Q: What does MS2 give for a (11-20) slab of CaAlSi (about 10 Å thick, orientation given in the ordered crystal's axes, with cadmium in place of the outermost calcium)?
A: The density of states within about 0.2 eV of the Fermi energy is 0.469 states/eV per atom.

Q: What does LDA (VWN) give for a 2D sheet of 1T-chromium ditelluride (number of layers: 4)?
A: The density of states within about 0.2 eV of the Fermi energy is 0.585 states/eV per atom, the electron spin polarization in an energy window around EF is 56.16 % and the highest spin magnetic moment among all atomic sites is 2.612 μ_B.

Q: What does r2SCAN meta-GGA give for a (001)-oriented surface of WPt (Pmma, no. 51) (5.0 Å slab)?
A: The density of states within about 0.2 eV of the Fermi energy is 0.694 states/eV per atom.

Task: estimate the GGA-PBE result for a (11-20)-oriented surface of Ge3C (R3m, no. 160) (5.4 Å slab).
Answer: density of states within about 0.2 eV of the Fermi energy 0.426 states/eV per atom

Q: What does GGA-PBEsol give for a (100)-oriented surface of LaFeSi (P4/nmm, no. 129) (4.0 Å slab)?
A: The density of states within about 0.2 eV of the Fermi energy is 0.448 states/eV per atom, the electron spin polarization in an energy window around EF is -42.62 % and the highest spin magnetic moment among all atomic sites is 1.193 μ_B.

Q: What does r2SCAN meta-GGA give for CrAu3 (Pm-3m, no. 221)?
A: The density of states within about 0.2 eV of the Fermi energy is 0.322 states/eV per atom, the average Fermi velocity is 6.446 10⁵ m/s, the electron spin polarization in an energy window around EF is -14.85 % and the highest spin magnetic moment among all atomic sites is 3.999 μ_B.

Task: estimate the GGA-PBE result for a (111)-oriented surface of L12 TaCo3 (Pm-3m, no. 221) (6.2 Å slab).
Answer: density of states within about 0.2 eV of the Fermi energy 1.754 states/eV per atom

Q: What does GGA-PBEsol give for Ti2CN (R-3m, no. 166)?
A: The density of states within about 0.2 eV of the Fermi energy is 0.323 states/eV per atom and the average Fermi velocity is 6.140 10⁵ m/s.

Q: What does PBE+D3 give for SnCd2Se2Te (P-3m1)?
A: The density of states within about 0.2 eV of the Fermi energy is 0.119 states/eV per atom.

Q: What does PW91 give for a (010)-oriented surface of RhSi (rhodium silicide) (P2_1/c, no. 14) (9.2 Å slab)?
A: The density of states within about 0.2 eV of the Fermi energy is 0.311 states/eV per atom.

Q: What does r2SCAN meta-GGA give for TaNb2N3 (P-6m2, no. 187)?
A: The density of states within about 0.2 eV of the Fermi energy is 0.060 states/eV per atom.

Task: estimate the GGA-PBEsol result for Ni2Ga3 (P-3m1).
Answer: density of states within about 0.2 eV of the Fermi energy 0.282 states/eV per atom

Task: estimate the GGA-PBEsol result for the (001) surface of CoNiGeSi (P21/m) (5.8 Å film).
Answer: density of states within about 0.2 eV of the Fermi energy 0.566 states/eV per atom

Task: estimate the r2SCAN meta-GGA result for the (010) surface of NiSb2 (Pnnm) (9.5 Å film).
Answer: density of states within about 0.2 eV of the Fermi energy 0.520 states/eV per atom

Q: What does GGA-PBE give for a (11-20)-oriented surface of hexagonal close-packed titanium (7.3 Å slab) (remark: doubtful)?
A: The density of states within about 0.2 eV of the Fermi energy is 1.134 states/eV per atom.

Task: estimate the DFT-LDA result for a (100) slab of InBi (indium bismuthide) (thickness: approx. 10 Å).
Answer: density of states within about 0.2 eV of the Fermi energy 0.393 states/eV per atom